DFT (r2SCAN) run on bcc Mo(110) surface finished: adsorption energy of H2O calculated with the r²SCAN functional = -0.64 eV, adsorption energy of NH3 calculated with the r²SCAN functional = -0.99 eV, ΔEad(H2O) − ΔEad(NH3) from DFT with r²SCAN = 0.35 eV
DFT (r2SCAN) run on cubic nickel iridium oxide (Ni6IrO8) (Fm-3m, No. 225), (100) surface, slab: large finished: adsorption energy of H2O calculated with the r²SCAN functional = -1.09 eV, adsorption energy of NH3 calculated with the r²SCAN functional = -1.73 eV, ΔEad(H2O) − ΔEad(NH3) from DFT with r²SCAN = 0.63 eV
DFT (r2SCAN) run on rhombohedral Cu9Sb3BTe12(11-20) surface (R3, No. 146), slab: large finished: adsorption energy of H2O calculated with the r²SCAN functional = -0.60 eV, adsorption energy of NH3 calculated with the r²SCAN functional = -0.94 eV, ΔEad(H2O) − ΔEad(NH3) from DFT with r²SCAN = 0.34 eV
DFT (r2SCAN) run on MgNi2O3(O2) (Cmcm), (010) surface finished: adsorption energy of H2O calculated with the r²SCAN functional = -0.90 eV, adsorption energy of NH3 calculated with the r²SCAN functional = -1.04 eV, ΔEad(H2O) − ΔEad(NH3) from DFT with r²SCAN = 0.14 eV
DFT (r2SCAN) run on Ni13Ir8Si2B6 (Fm-3m), (100) surface, slab: large finished: adsorption energy of H2O calculated with the r²SCAN functional = -0.63 eV, adsorption energy of NH3 calculated with the r²SCAN functional = -1.24 eV, ΔEad(H2O) − ΔEad(NH3) from DFT with r²SCAN = 0.61 eV
DFT (r2SCAN) run on Cu17GaP9 (I-4m2), (301) surface, slab: large finished: adsorption energy of H2O calculated with the r²SCAN functional = -0.42 eV, adsorption energy of NH3 calculated with the r²SCAN functional = -0.81 eV, ΔEad(H2O) − ΔEad(NH3) from DFT with r²SCAN = 0.40 eV
DFT (r2SCAN) run on Ni2Ir3Pt3 (P4/nmm), (001) surface, slab: large finished: adsorption energy of H2O calculated with the r²SCAN functional = -0.37 eV
DFT (r2SCAN) run on orthorhombic ordered RhGe0.5Si0.5(110) surface (Pmc21, No. 26), slab: large finished: adsorption energy of H2O calculated with the r²SCAN functional = -0.57 eV, adsorption energy of NH3 calculated with the r²SCAN functional = -1.03 eV, ΔEad(H2O) − ΔEad(NH3) from DFT with r²SCAN = 0.46 eV
DFT (r2SCAN) run on tetragonal lanthanum copper phosphide (LaCu4P3) (P4/nmm, No. 129), (112) surface finished: adsorption energy of H2O calculated with the r²SCAN functional = -0.75 eV, adsorption energy of NH3 calculated with the r²SCAN functional = -0.90 eV, ΔEad(H2O) − ΔEad(NH3) from DFT with r²SCAN = 0.15 eV
DFT (r2SCAN) run on orthorhombic copper palladium oxide (CuPdO2) (Pmna, No. 53), (111) surface, slab: large finished: adsorption energy of H2O calculated with the r²SCAN functional = -1.16 eV, adsorption energy of NH3 calculated with the r²SCAN functional = -1.70 eV, ΔEad(H2O) − ΔEad(NH3) from DFT with r²SCAN = 0.54 eV
DFT (r2SCAN) run on tetragonal intermetallic W2Ni9Pt(001) surface (I4/mmm, No. 139), slab: large finished: adsorption energy of H2O calculated with the r²SCAN functional = -0.60 eV, adsorption energy of NH3 calculated with the r²SCAN functional = -1.03 eV, ΔEad(H2O) − ΔEad(NH3) from DFT with r²SCAN = 0.43 eV
DFT (r2SCAN) run on WB (Pnma), (210) surface, slab: large finished: adsorption energy of H2O calculated with the r²SCAN functional = -0.80 eV, ΔEad(H2O) − ΔEad(NH3) from DFT with r²SCAN = 0.51 eV
DFT (r2SCAN) run on Ni3PdB2 (Fmm2), (100) surface, slab: large finished: adsorption energy of H2O calculated with the r²SCAN functional = -0.43 eV
DFT (r2SCAN) run on orthorhombic intermetallic W3Ni2Ir3(100) surface (Amm2, No. 38) finished: adsorption energy of H2O calculated with the r²SCAN functional = -0.89 eV
DFT (r2SCAN) run on Cu6PtO8 (C2/m), (001) surface, slab: large finished: adsorption energy of H2O calculated with the r²SCAN functional = -1.04 eV, adsorption energy of NH3 calculated with the r²SCAN functional = -1.71 eV, ΔEad(H2O) − ΔEad(NH3) from DFT with r²SCAN = 0.67 eV
DFT (r2SCAN) run on delafossite CoPdO2(01-12) surface, slab: large finished: adsorption energy of H2O calculated with the r²SCAN functional = -0.98 eV, adsorption energy of NH3 calculated with the r²SCAN functional = -1.40 eV, ΔEad(H2O) − ΔEad(NH3) from DFT with r²SCAN = 0.42 eV